When a pair made of an Al-for-Hf substitution and an O monovacancy in monoclinic hafnium oxide (charge +2, spin 1/2, on the O site with 3 Hf at a mean 2.08 Å, about C1 symmetry, nucleus: O with 1 Al at 1.86 Å and 1 Hf at 2.13 Å, with the most spin) is calculated with HSE06, the ¹⁷O A-tensor eigenvalue of smallest magnitude is 69.3 MHz, the oxygen-17 hyperfine interaction tensor eigenvalue with the middle absolute value is 72.6 MHz, the largest-magnitude principal value of the ¹⁷O hyperfine tensor is -302 MHz and the core-polarisation term of the isotropic ¹⁷O HFCC is 107 MHz.